DFT results

rhombohedral Mn$_{2}$Fe$_{3}$Sb(PO$_{4}$)$_{6}$ (space group R3, rhombohedral) by r2SCAN+U -> energy of formation -2.24 eV/atom
monoclinic HS$_{2}$IO$_{8}$ (space group P2$_{1}$/c, monoclinic) by r2SCAN+rVV10 -> energy of formation -1.04 eV/atom
triclinic C$_{10}$H$_{13}$NO$_{6}$ (space group P1, triclinic) by r2SCAN+rVV10 -> energy of formation -0.49 eV/atom
trigonal RbInSnBr$_{6}$ (space group P312, trigonal) by r2SCAN+rVV10 -> energy of formation -1.14 eV/atom
orthorhombic Hg$_{2}$AlSbCl$_{4}$ (space group Pbcn, orthorhombic) by r2SCAN+rVV10 -> energy of formation -1.16 eV/atom
Y3MnO6 (space group Cmc21) by r2SCAN+U -> energy of formation -3.42 eV/atom
orthorhombic EuAg$_{2}$GeSe$_{4}$ (space group I222, orthorhombic) by r2SCAN+rVV10 -> energy of formation -0.76 eV/atom
cubic SrCaRh$_{4}$ (space group F$\bar{4}$3m, cubic) by r²SCAN -> energy of formation -0.34 eV/atom
tetragonal MnPt$_{9}$Cu$_{2}$ (space group P4/mmm, tetragonal) by r²SCAN -> energy of formation -0.26 eV/atom
trigonal CaAgAu$_{2}$Zn$_{2}$ (space group P$\bar{3}$m1, trigonal) by r²SCAN -> energy of formation -0.45 eV/atom
monoclinic Pd$_{6}$Pt$_{3}$Zn (space group P2$_{1}$/m, monoclinic) by r²SCAN -> energy of formation -0.16 eV/atom
tetragonal FeAl$_{2}$S$_{4}$ (space group I$\bar{4}$, tetragonal) by r²SCAN -> energy of formation -1.05 eV/atom